DFT results

Within CCSD(T)//PBE0-D3(BJ), the gas-phase reaction [InH2(OMe)]2 → 2 InH2(OMe) (remark: not checked against measurements) is found to have a heat of dissociation at 298 K of 211.2 kJ mol⁻¹.
Within r2SCAN meta-GGA, titanium disilicide in Fddd, orthorhombic (C54 structure, axes b < a < c, in tension along [110], other stresses relaxed) is found to have a ΔV/V_0 at 1% tensile strain of 0.8 %, a ΔV/V_0 at 2.5% tensile strain of 2.0 %, a ΔV/V_0 at 5% tensile strain of 4.2 %, a ΔV/V_0 at 7.5% tensile strain of 6.3 %, a ΔV/V_0 at 10% tensile strain of 8.3 % and a ΔV/V_0 at 12.5% tensile strain of 10.3 %.
Within r²SCAN+rVV10, a MoSe2/WSe2/MoSe2 van der Waals heterostructure with the bottom-to-top stacking sequence AbA/BcB/CaC (sites lettered from the bottom, anions in capitals, strained to a common lattice) (remark: not checked against measurements) is found to have a valence-band maximum (VBM) at Γ vs. vacuum above the slab of -5.241 eV, a share of the VBM partial charge density in layer 1 from the bottom of 14 %, a share of the VBM partial charge density in layer 2 from the bottom of 64 %, a share of the VBM partial charge density in layer 3 from the bottom of 22 %, a CB edge position (K point) vs. top vacuum level of -4.096 eV and a CBM weight on layer 1 from the bottom of 100 %.
Mg3TiNi2 in Fd-3m, cubic (r2SCAN structure) was studied in LAK + Boltzmann transport with a constant mean free path (remark: not checked against measurements), where its transverse ordinary magnetoresistance Δρ/ρ_0 (three-axis mean, B × mean free path = 100 T·nm) equals 1.5 %, its transverse ordinary magnetoresistance Δρ/ρ_0 (three-axis mean, B × mean free path = 1000 T·nm) equals 42 %, its relative resistivity change from orbital motion in a longitudinal magnetic field, averaged over three axes at Bℓ = 100 T nm equals 0.65 % and its relative resistivity change from orbital motion in a longitudinal magnetic field, averaged over three axes at Bℓ = 1000 T nm equals 18 %.
Within HSE06 hybrid DFT, Li on In's site in bixbyite In2O3 in Ia-3 (on the 24d site with 6 O neighbours at a mean 2.19 Å) (remark: this charge state isn't settled) is found to have a r_min(Li–O), charge state q = +3 of 1.86 Å, an off-center displacement of Li (charge state +3) of 0.69 Å, a r_min(Li–O), charge state q = +1 of 2.00 Å, an off-center displacement of Li (charge state +1) of 0.43 Å, a r_min(Li–O), charge state q = 0 of 2.09 Å and an off-center displacement of Li (charge state 0) of 0.19 Å.
Within ωB97M-V/SMD//B3LYP-D4 with no outer waters, the aqueous conversion of [WO2(OH)2(H2O)2] (distorted octahedral, singlet) to [WO2(OH)2] (tetrahedral, singlet) (balanced by liquid water) (remark: not checked against measurements) is found to have a standard Gibbs energy change (ΔG°, 25 °C) of 2.8 kJ mol⁻¹.
L12 VIr3 (r2SCAN structure) was studied in r²SCAN + Boltzmann transport with a constant mean free path (remark: not checked against measurements), where its transverse ordinary magnetoresistance Δρ/ρ_0 (three-axis mean, B × mean free path = 100 T·nm) equals 0.57 %, its transverse ordinary magnetoresistance Δρ/ρ_0 (three-axis mean, B × mean free path = 1000 T·nm) equals 25 %, its relative resistivity change from orbital motion in a longitudinal magnetic field, averaged over three axes at Bℓ = 100 T nm equals 0.098 % and its relative resistivity change from orbital motion in a longitudinal magnetic field, averaged over three axes at Bℓ = 1000 T nm equals 2.5 %.
Tetrakis(tert-butoxo)hafnium adsorbed on a full inhibitor layer of acetylacetone (enol) (bound by Hacac + OH* → C5H7O2* + H2O; 3.3 per nm²) on amorphous HfO2 with 6.7 OH/nm² (1.19 nm² cell) was studied in r²SCAN+rVV10 (remark: crowded by its periodic images; one patch of a glass that a learned potential made), where its minimum molecule–inhibitor H–H distance equals 2.04 Å, its vertical distance of the precursor's Hf above the undisturbed layer's highest heavy atom equals 2.4 Å and its Bader net charge of the adsorbate equals 0.00 e.
a slab model of the monoclinic Hf0.5Zr0.5O2 (-111) surface (P21/c, free-standing, 5 cation layers) (Hf and Zr in alternate planes, with 6 H2O taken up on each face per 44 Å² cell) was studied in r²SCAN+rVV10 (remark: not checked against measurements; some molecules are loosely bound and turn easily; sensitive to the arrangement of H), where its mean bond length of oxygen with 3 cation neighbours on the face of higher vacuum level E_vac equals 2.12 Å, its average Bader charge of O bonded to 3 cations at the surface with the higher vacuum level equals -1.31 e, its mean bond length of oxygen with 4 cation neighbours on the face of higher vacuum level E_vac equals 2.18 Å, its average Bader charge of O bonded to 4 cations at the surface with the higher vacuum level equals -1.35 e, its ⟨d(OH–cation)⟩ for OH bound to 1 cation (higher-vacuum-level surface) equals 2.20 Å and its average Bader charge q(OH) at sites with 1 nearest-neighbour cation on the face of higher vacuum level equals -0.70 e.
Within HSE06 on r²SCAN geometries (VASP), Ge on P's site at the coherent twin boundary on (111) in gallium monophosphide in F-43m, cubic (a rotation twin, charge -1, relative to its site in the bulk on the polar fault's lower-energy side) (remark: not checked against measurements; uncertain by about 0.005 eV from the potential step across the fault) is found to have a site energy ΔE in a hexagonal (h) stacking environment, 1.2 Å from the centre of the planar defect towards the cation-terminated face of 0.001 eV, a segregation energy E_seg (negative if favorable) in locally cubic stacking, 2.0 Å from the fault center on the anion-face side of 0.003 eV and an E_site at d = 4.3 Å from the fault center (cation-face side, cubic layer) of 0.000 eV.
Interstitial H in α-Si3N4 in P31c (in the growth that favours it most, with chemical potentials relative to the elements of -0.71 eV for H) was studied in r²SCAN with HSE06 band edges (remark: a lower state may be missing; not checked against measurements), where its formation energy (charge +1, Fermi level at VBM) equals -1.26 eV, its formation energy (charge 0, Fermi level at VBM) equals 3.09 eV, its formation energy (charge -1, Fermi level at VBM) equals 6.22 eV and its energy of defect formation with the Fermi level at the gap centre equals 1.80 eV.
Within r²SCAN-D4//ωB97X-D3(BJ), the gas-phase dissociative ionization e⁻ + AsH2(SiMe3) → AsH2⁺ + SiMe3 + 2 e⁻ (remark: not checked against measurements) is found to have a 0 K thermochemical threshold energy of 12.47 eV.
MeOH adsorbed on a free monolayer of WS2 (coverage 0.72 per nm², intact) was studied in r²SCAN+rVV10, where its shortest non-bonded adsorbate O to surface S distance equals 3.24 Å, its largest C-H bond length change, adsorbed minus free molecule equals 0.007 Å, its largest C-O bond length change, adsorbed minus free molecule equals 0.002 Å and its largest O-H bond length change, adsorbed minus free molecule equals 0.001 Å.
An N atom (bonded to 2 C and Hf, and to Mo of the surface; one of 3 alike) of intact adsorbed HfCp(NMe2)3 on clean Mo(110) surface (coverage 0.89 per nm²) was studied in RPBE ΔSCF on r²SCAN+rVV10 geometries (remark: not checked against measurements), where its N 1s XPS chemical shift vs. gas-phase Hf(C5H5)[N(CH3)2]3 (N bonded to 2 C and Hf) after adding the surface's pre-adsorption work function equals 0.43 eV.
Within harmonic transition-state theory on optB88-vdW//rev-vdW-DF2, the dissociation of adsorbed CH3C(O)CHC(CH2)O into adsorbed CH2C(O)CHC(CH2)O and H on Ru(0001) (remark: the same calculation in rev-vdW-DF2 missed its lab check on barriers) is found to have a log10(k_1/s⁻¹), forward step, T = 200 °C of 11.0, a log10(k_1/s⁻¹), forward step, T = 300 °C of 11.3, a log10(k_1/s⁻¹), forward step, T = 400 °C of 11.5 and a log10 of the backward rate constant in site⁻¹ s⁻¹ at 300 °C and unit coverages of 6.5.
ZnMe2 adsorbed on Si0.5Ge0.5(100)-(2×1), with one H on each dimer atom (coverage 0.82 per nm², intact) was studied in r²SCAN+rVV10 (remark: one random arrangement of the alloy; at best metastable, as a reacted form is lower in r2SCAN+rVV10), where its net Bader charge of the adsorbate equals -0.02 e and its vacuum energy level shift on adsorption equals 0.02 eV.
polar orthorhombic (Pca21) Hf0.5Zr0.5O2 with Ce on 9.38% of the cation sites (stress-free, one quasi-random Zr15Hf14Ce3O64 cell, uniform polarization reversal with oxygen crossing the cation planes, through Pbcm) was studied in HSE06 on r²SCAN+rVV10 geometries (remark: not checked against measurements), where its polarisation switching barrier equals 176.9 meV per formula unit.
A surface O atom (bonded to O and 2 Ga; 2.4 Å below the adsorbate-free surface's top heavy atom; one of 2 alike) beside reacted XeF2 (split into Xe (on Zn) and 2 × F (on Ga)) on bare amorphous InGaZnO4 (coverage 0.86 per nm²) was studied in r²SCAN ΔSCF on r²SCAN+rVV10 geometries (remark: its lab check passed, but had no case like this; one small patch, and a learned potential made the glass; other products may be lower), where its initial-state O 1s chemical shift referenced to the substrate signal equals 1.93 eV.
tantalum(III) nitride in P-6m2, hexagonal (WC-type structure, in biaxial tension in (10-10), equal strains in the plane, free along its normal) was studied in r2SCAN meta-GGA, where its relative volume change at 12% biaxial strain equals 19.2 %, its relative volume change at 14% biaxial strain equals 22.5 %, its relative volume change at 16% biaxial strain equals 25.8 %, its relative volume change at 17% biaxial strain equals 27.5 % and its relative volume change at 18% biaxial strain equals 29.0 %.
Within transition-state theory on r²SCAN+rVV10, HfCl4 adsorbed on a full inhibitor layer of aniline (bound by aniline → C6H6N* + H*; 1.4 per nm²), less one molecule per cell, on dried amorphous SiO2, with strained, exposed Si and 1.4 free OH per nm² (1.45 nm² cell, gas at 10 Pa) (remark: not checked against measurements; one patch of a glass that a learned potential made; the slab has a lower form; with estimated vibrations) is found to have a common logarithm of the fraction of sites occupied by the intact molecule at equilibrium at 250 °C, disregarding reactions of -0.4.
Within PBEsol on rescaled r²SCAN geometries, a neutral Al vacancy defect in Mo3Al in Pm-3n, cubic (removed Al referred to the pure element) (remark: not checked against measurements) is found to have a defect formation energy of 3.8 eV.
P42/nmc tetragonal HfO2, Sc on 12.5% of cation sites, compensating O vacancies on 3.12% of O sites (stress-free, one quasi-random Hf28Sc4O62 cell) was studied in r2SCAN meta-GGA (remark: not checked against measurements; the tetragonal cell is distorted, and is tetragonal only on average), where its pseudocubic short-axis length equals 5.074 Å, its intermediate axis length of the pseudocubic unit cell equals 5.074 Å and its longest pseudocubic lattice parameter equals 5.151 Å.
interstitial N at the (112)[1-10] symmetric tilt grain boundary in C11b MoSi2 (1.22 solute atoms per nm²) was studied in LAK + Landauer transport (remark: the same calculation in r2SCAN missed its lab check on pure metals' clean boundaries; may not be converged; sensitive to the cell, as the crystal has few channels), where its increase in resistance-area product over the clean boundary equals 22.5 fΩ m², its ASR (area-specific resistance) equals 38.9 fΩ m², its mean reflection coefficient for electrons equals 81.9 % and its areal Landauer conductance equals 0.02107 ×10¹⁵ S/m².
Within transition-state theory on ωB97M-V//r²SCAN+rVV10, the ligand transfer F* + BCl3 → Cl* + BFCl2, which hands Cl to a top Zr atom (originally bonded to 6 F; already with 2 Cl in place of as many F) on β-ZrF4(100) (1.54 nm² cell) (remark: r2SCAN+rVV10 missed its lab check on barriers) is found to have a lg(r/s⁻¹) per free surface site at 150 °C, starting from the gas at a pressure of 1 Torr of -4.6, a lg(r/s⁻¹) per free surface site at 250 °C, starting from the gas at a pressure of 1 Torr of -3.5, a lg(r/s⁻¹) per free surface site at 350 °C, starting from the gas at a pressure of 1 Torr of -2.7, a common logarithm of the elementary-step rate constant in s⁻¹ at 150 °C, referenced to the adsorbed state of 0.5, a common logarithm of the elementary-step rate constant in s⁻¹ at 250 °C, referenced to the adsorbed state of 2.7 and a common logarithm of the elementary-step rate constant in s⁻¹ at 350 °C, referenced to the adsorbed state of 4.1.
Within ωB97M-V//ωB97X-D3(BJ), the gas-phase electron-impact dissociative ionization MoH(CO)5 + e⁻ → CO⁺ + MoH(CO)4 + 2e⁻ (remark: not checked against measurements) is found to have a 0 K thermochemical threshold energy of 15.65 eV.
Within a collision-limit estimate on ωB97M(2)//PBE0-D3(BJ), the gas-phase reaction Ti(NMe2)2(OiPr)2 → Ti(NMe2)2(OiPr) + OiPr (remark: not checked against measurements) is found to have a log10 k_∞ (s⁻¹), upper bound, 200 °C of -28.1, a log10 k_∞ (s⁻¹), upper bound, 300 °C of -19.6 and a log10 k_∞ (s⁻¹), upper bound, 400 °C of -13.6.
C15 ScIr2 in Fd-3m, cubic (r2SCAN structure) was studied in PBEsol + Boltzmann transport with a constant mean free path (remark: the same calculation in r2SCAN missed its lab check; the lattice has imaginary phonons at 295 K in one or more functionals; the mean Hall coefficient's sign depends on the scattering that is assumed), where its ordinary Hall coefficient R_0 in the weak-field limit at 295 K (negative for electron-like carriers) equals 5.20 ×10⁻¹⁰ m³/C.
Within r²SCAN+rVV10, a free-standing (111) film of 2 cation layers cut from polar orthorhombic (Pca21) ZrO2 (polar axis c, bare) (remark: not checked against measurements) is found to have an average bond length of 2-fold coordinated O at the positive polar surface of 2.01 Å, a mean Bader charge of 2-coordinate oxygen at the positively polarised face of -1.27 e, an average bond length of 3-fold coordinated O at the positive polar surface of 2.17 Å, a mean Bader charge of 3-coordinate oxygen at the positively polarised face of -1.34 e, an average bond length of 4-fold coordinated O at the positive polar surface of 2.23 Å and a mean Bader charge of 4-coordinate oxygen at the positively polarised face of -1.35 e.
gaseous La(OMe) (name: methoxolanthanum) was studied in ωB97M-V without VV10//ωB97X-D3(BJ) (remark: not checked against measurements), where its electronic contribution to the mean static polarizability equals 30.5 Å3.
Within r2SCAN meta-GGA, a Zn atom (bonded to 5 O; 3.03 Å from the defect) at interstitial H (charge +1; as a hydroxyl; nearest metals Ga at 2.3 Å, Ga at 2.5 Å, Ga at 2.5 Å, In at 2.6 Å and Zn at 3.0 Å) in amorphous In-Ga-Zn oxide (In:Ga:Zn = 2:2:1) (remark: not checked against measurements; a learned potential made the glass; without the cell's charged background, about 0.2 eV higher per unit of positive charge; with the core hole its sign may differ) is found to have a Zn 1s BE shift (initial state only) vs. mean Zn BE of the defect-free film of -0.39 eV and an initial-state zinc 1s core-electron binding energy minus that of the same atom without the defect of 0.42 eV.
the aqueous cleavage of the Si-H bond of SiH(SiH3)2-H (a cluster model of silicon) by HF with HCl (3 further explicit waters, etchant at 1 mol/L, its parts already together, direct path with no adduct) was studied in PBE0-D3(BJ)/SMD//B3LYP-D4 (remark: this method missed its lab check), where its Gibbs energy of activation at 25 °C taken as the largest increase from the reactants or any preceding minimum equals 93.5 kJ mol⁻¹ and its log10 of the reaction rate per bond in 1/s from the Eyring equation at 25 °C with the preassociated etchant complex at 1 M equals -3.6.
EtCOOH adsorbed on a free monolayer of MoS2 (coverage 0.72 per nm², intact) was studied in rev-vdW-DF2//r²SCAN+rVV10 (remark: not checked against measurements), where its adsorption energy (negative if bound) equals -0.36 eV.